First-principles data

Compound; System; Theory; Remark; net Bader charge of the core-ionized zirconium atom, core-hole charge included [e]; Gain in QTAIM electron population of the adsorbate due to the core hole (exaggerates the charge transfer)
p(2×2) asymmetric-dimer reconstruction of clean Ge(100); "Zr atom (in Cl3Zr; bonded to 3 Cl, and to 3 Ge of the surface) of the adsorbed product of the step ZrCl4 → ZrCl3* + Cl*, surface coverage 0.78 nm⁻²"; r2SCAN on r2SCAN+rVV10 geometries; "the product may have lower forms; less sure, as electrons probably drifted into a level that the hole pulls down"; 1.70; 0.88